Simulation summary

HSE06 run on (10-11)-oriented AlGa8Pd6 surface (R-3, no. 148), 11.7 Å thin film (remark: doubtful: it includes the strain energy of another functional's geometry) finished: surface energy per unit area = 1.30 J/m^2
rev-vdW-DF2 run on Pt2Ag, (11-20) film, about 12 Å thick ({110} on the underlying cubic axes) finished: E_vac − EF = 5.18 eV
HSE06 run on MgO3V (Cmcm, no. 63), N_O (2-fold site), 1-in-24 replacement finished: a-axis length = 5.260 Å, cell parameter along the b axis = 10.07 Å, c lattice constant = 5.217 Å, mean dopant–nearest-neighbour distance = 1.566 Å, relative change in volume per atom = 0.061 %
r²SCAN+D3(BJ) run on LuSb2O4Cl (P4/mmm), neutral Cl vacancy, 32-atom cell, from the pure elements finished: E_form = 3.30 eV
MS1 run on Cr3V5, (110) slab, ~8 Å thick, outermost Cr replaced by Fe finished: DOS near EF (about ±0.2 eV) = 0.965 states/eV per atom
HISS run on Cr3N8W5 (P3m1, no. 156) finished: maximum spin magnetic moment on a single atom = 2.119 μ_B
r²SCAN+D3(BJ)-ATM run on MgO8Sc4Zn (R3m, no. 160), neutral V_Sc (6-fold site), 28-atom supercell finished: total spin magnetic moment of the cell = 3 μ_B, maximum spin magnetic moment on a single atom = 0.774 μ_B
r²SCAN+rVV10 run on γ-N3Nb4 (I4/mmm, no. 139), Cd_Nb (5-fold site), 1-in-20 replacement finished: DOS near EF (about ±0.4 eV) = 0.378 states/eV per atom
PBEsol run on AlGa2InP4 (Pmm2, no. 25), neutral Ga_Al, 32-atom supercell finished: calculated largest spacing between adjacent energy levels near the Fermi level = 1.420 eV, calculated energy separation between the highest filled and lowest empty states = 1.420 eV
r2SCAN run on (001)-oriented Ag2Al surface (C2/c, no. 15), 6.9 Å thin film finished: surface energy per unit area = 0.90 J/m^2
HSE06 run on (100)-oriented O2Sr surface (Immm, no. 71), 14.7 Å thin film finished: surface energy per unit area = 0.81 J/m^2
vdW-DF2 run on BaBr2H (Pm, no. 6) finished: atomic volume = 32.3 Å³/atom
PET-MAD-S 1.6 (machine-learned potential) run on GeIr4Sb3Sr2 (P-4m2, no. 115), neutral V_Sb (4-fold site), vs. pure elements, 30 atoms/cell finished: E_form = 1.84 eV
PBEsol run on MoRu3Ni2 (Amm2), (010) surface, 5.3 Å film finished: ⟨dNN⟩ = 2.451 Å, slab thickness between the outermost nuclei = 3.887 Å, smallest interatomic separation = 2.410 Å
SevenNet-0 (machine-learned potential) run on Pb4S2SeTe (P-1, no. 2), neutral V_Pb (next to 3 S and 3 Se), vs. pure elements, 32 atoms/cell finished: E_form = 1.24 eV
LDA run on NbO8V3 (Pm, no. 6) finished: magnetization M = 0.33 μB per atom
r2SCAN run on alpha-B (R-3m, no. 166), Pt_B (7-fold site), 1-in-48 replacement finished: a-axis length = 5.012 Å, c lattice constant = 12.54 Å, avg. dopant–NN distance (7 neighbors) = 2.120 Å, relative change in volume per atom = 4.035 %
LDA run on Sn3Ge7 (Imm2) finished: DOS near EF (about ±0.4 eV) = 0.074 states/eV per atom
r2SCAN run on Bi3InSe6 (Cmc21), (100) surface, 11.5 Å film finished: surface energy per unit area = 0.23 J/m^2
EAM (force field) run on Ag3Cu2 (P4mm, no. 99) finished: bulk modulus K = 124 GPa
HSE06 run on NbTa2 (I4/mmm, no. 139) (remark: doubtful: it includes the strain energy of another functional's geometry) finished: E_f = 0.00 eV atom⁻¹
PBEsol run on (001)-oriented LaMgSn surface (I4/mmm, no. 139), 8.2 Å thin film finished: E_vac − EF = 2.76 eV
r2SCAN run on Cu3Na3P2S8 (P1, no. 1) (remark: doubtful) finished: mh* (harmonic average over directions) = 1.162 m₀
HSE06 run on (110)-oriented Al5Fe4Ga surface (P4/mmm, no. 123), 4.1 Å thin film (remark: doubtful) finished: E_vac − EF = 4.32 eV
LDA run on TiCuGeSi (P4/nmm), (100) surface, 7.2 Å film (remark: doubtful: it includes the strain energy of another functional's geometry) finished: surface energy per unit area = 2.21 J/m^2
LDA run on RhAuCu2 (P4/mmm) finished: lowest ω_opt(Γ) (< 0 if imaginary) = 100.5 cm^-1
MACE-MPA-0 (machine-learned potential) run on CGe3Si2 (I-4m2, no. 119) (remark: without LO-TO splitting) finished: highest Γ-point phonon frequency = 470 cm^-1
SOGGA run on Ca2Au3Zn6 (P31m), neutral Ca-on-Zn antisite (8-fold site), 33-atom cell, from the pure elements (remark: doubtful: it includes the strain energy of another functional's geometry) finished: E_form = 0.52 eV
PBEsol run on BCrO4 (I-4, no. 82) finished: C44 = 22.17 GPa, maximum spin magnetic moment on a single atom = 0.766 μ_B, polycrystalline Poisson's ratio ν (Hill average) = 0.139, polycrystalline longitudinal elastic wave velocity vl = 4.899 km/s, shear sound speed (polycrystalline) = 3.172 km/s, Debye temperature from elastic constants = 444.3 K
PBEsol run on AsTe (Fm-3m, no. 225) finished: DOS near EF (about ±0.4 eV) = 0.515 states/eV per atom
mBEEF run on AlMgNiRu (F-43m, no. 216), neutral Mg_Ni, 32-atom supercell finished: DOS near EF (about ±0.4 eV) = 0.361 states/eV per atom
r2SCAN run on CuSnZr (P31m, no. 157), neutral Cu_Zr, 27-atom supercell finished: DOS near EF (about ±0.4 eV) = 0.408 states/eV per atom